DFT results

carbon-depositing step CH3C* → CH3* + C* on mixed silicon/titanium-terminated Ti5Si3(0001)
functional: harmonic transition-state theory on rev-vdW-DF2
remark: this method missed its lab check on barriers; the program warned about an electronic state; the barrier may be far too high, as the top wasn't joined to the reactant; no saddle, as the path falls straight to the products
log10(k1/s⁻¹), forward step, T = 200 °C: 3.3
log10(k1/s⁻¹), forward step, T = 300 °C: 4.8
log10(k1/s⁻¹), forward step, T = 400 °C: 5.9

Al adatom on monolayer WSe2, biaxial tensile strain ε = 3%, single-adatom limit
functional: r²SCAN+rVV10
remark: may depend on the cell and k-mesh
nearest-neighbor Se distance at the lowest-energy site: 2.70 angstrom
zad − z_top(clean) at the lowest-energy site: 1.79 angstrom
Bader partial charge at the energetically preferred site: 0.89 e
magnitude of the adatom's Hirshfeld magnetic moment (spin only) at the lowest-energy site: 0.01 Bohr magnetons